interstitial H in amorphous In-Si-Zn oxide (In:Si:Zn = 3:1:2) by HSE06 (remark: a learned potential made the glass; not checked against measurements; some of its traps are shallow in r2SCAN, and may ionise in a larger cell) → standard deviation over sites of the energy as a hydroxyl beside two trapped electrons less that as a hydride (charge -1) 0.36 eV
H_i in amorphous SnO2 by DD-PBE0 (remark: a learned potential made the glass; not checked against measurements; some of its traps are shallow in r2SCAN, and may ionise in a larger cell) → standard deviation over sites of the energy as a hydroxyl beside two trapped electrons less that as a hydride (charge -1) 0.48 eV